Pb2 S2 Se1 Sn2 Te1 (space group Pmmm) by optB86b-vdW => volume 28.1 Å³/atom